Within PBE, the (10-10) surface of NiAs-type manganese monoantimonide (P63/mmc, hexagonal) (3.5 Å film) is found to have an average nearest-neighbor distance ⟨dNN⟩ of 2.685 Å, a film thickness measured between the outermost atomic centers of 2.064 Å and a minimum interatomic distance of 2.685 Å.